Calculated properties

DFT (PBEsol) run on Sc2Mn3Ge (space group P6_3/mmc, hexagonal) finished: lattice constant a = 4.893 Å, lattice constant c = 8.093 Å, density = 6.479 g/cm³, mean distance to the nearest neighbour = 2.509 Å, shortest distance between two atoms = 2.270 Å
DFT (PBEsol) run on InAl2As3 (space group P1, triclinic), neutral Al-on-In antisite (site 2 of 2), 24-atom cell, from the pure elements finished: formation energy = -0.55 eV
DFT (PBEsol) run on CrMn3Ni2 (space group Amm2, orthorhombic) finished: mean distance from Mn to its 12 nearest neighbours = 2.450 Å
MACE-MPA-0 (machine-learned potential) run on Ag2SnSe3 (space group Fdd2, orthorhombic) finished: shear modulus (Hill average) = 9.26 GPa, Young's modulus (Hill average) = 25.68 GPa, Poisson's ratio (Hill average) = 0.387, longitudinal speed of sound in a polycrystal = 3.010 km/s, transverse speed of sound in a polycrystal = 1.294 km/s, elastic Debye temperature = 142.3 K
HSE06 hybrid DFT run on Fr2NaAgS2 (space group C2/m, monoclinic) finished: mean electron effective mass = 0.36 m_e
HSE06 hybrid DFT run on PbCd5S3Se3 (space group Cm), neutral Li interstitial, 36-atom cell (remark: doubtful: the k-mesh, or the interpolation on it, may be too coarse) finished: computed widest gap near the Fermi level = 1.482 eV, net spin moment of the cell = 1 μB, largest spin moment on one atom = 0.036 μB
r2SCAN meta-GGA run on CaRh2GaGe(100) (space group P4/nmm, tetragonal), 8.3 Å film finished: mean distance to the nearest neighbour = 2.557 Å, distance between the film's outermost nuclei = 6.346 Å, shortest distance between two atoms = 2.396 Å
GAM run on Fe2CrMn (space group Immm) (remark: doubtful) finished: net magnetic moment = 1.35 μB/atom
r2SCAN+rVV10 run on Cd2HgZn3Se6 (space group P3m1, trigonal), neutral H interstitial, 36-atom cell, from the pure elements (remark: doubtful: it includes the strain energy of another functional's geometry) finished: formation energy = 2.02 eV
r2SCAN meta-GGA run on HgZn5S6 (space group P3m1, trigonal), neutral native S interstitial, 48-atom cell, from the pure elements (remark: doubtful: it includes the strain energy of another functional's geometry) finished: formation energy = 1.90 eV
PET-MAD-S 1.6 (machine-learned potential) run on SrMg4Ag2(001) (space group P4_2/mnm, tetragonal), 11.4 Å film finished: surface energy = 0.83 J/m2
r2SCAN meta-GGA run on K3AuSn4 (space group Pmmn, orthorhombic) finished: lattice constant a = 7.065 Å, lattice constant b = 12.54 Å, lattice constant c = 6.582 Å
DFT (PBEsol) run on Ta2Nb2RuCo7 (space group C2/m, monoclinic), substitutional Au impurity at the Co site (site 3 of 4), 1 in 21 finished: density of states within about 0.4 eV of the Fermi level = 1.430 states/eV per atom
r2SCAN meta-GGA run on Ta4FeRh, (101) film, about 8 Å thick, with Ru for the outermost Fe finished: density of states within about 0.2 eV of the Fermi level = 1.067 states/eV per atom
r2SCAN meta-GGA run on Ti3Sn (space group Pm-3m, cubic), substitutional Pb impurity at the Sn site, 1 in 8 finished: lattice constant a = 4.159 Å, mean distance from the doped site to its 12 nearest neighbours = 2.969 Å, change in volume per atom = 0.342 %
r2SCAN meta-GGA run on Cr3Si-type Mo3Pt, substitutional W impurity at the Mo site, 1 in 24 finished: substitution energy = 0.16 eV